V2NbIr3 [P4/mmm] | HSE | E_form -0.6 eV/atom
4Hb-TaS2 [P63/mmc], +1.5% biaxial strain in the (0001) plane | r²SCAN+D3(BJ) | out-of-plane strain ε_⊥ for the (0001) orientation -0.597 %
CrPt6Sb [P4/mmm] | MACE-MPA-0 (machine-learned potential) | compression modulus 203 GPa
AlMn [P4/mmm], -1.2% (001) biaxial strain | r²SCAN (remark: not the ground state) | magnetization M 0.0 Bohr magnetons per atom